Simulation summary

According to ωB97X-D3(BJ), the gas-phase reaction WCl5 + Si(NH2)(OSiH3)3 → W(NHSi(OSiH3)3)Cl4 + HCl (second reactant: a molecular model of an amino group on oxide; surface modeled: silicon oxynitride) has a W-N distance (new bond in the first product) of 1.89 Å, a W-N Mayer bond order (new bond in the first product) of 1.34, a Hirshfeld charge on the W in the first product of 0.57 e, a H-Cl distance (new bond in the second product) of 1.28 Å and a H-Cl Mayer bond order (new bond in the second product) of 0.99.